Simulation summary

With r²SCAN, we obtain for cubic Fe13Pb3 in Pm-3m a K_0 of 125 GPa. With r²SCAN, we obtain for the (010) surface of Rh2Zn2B in Cmcm a specific surface energy of 1.3 J/m².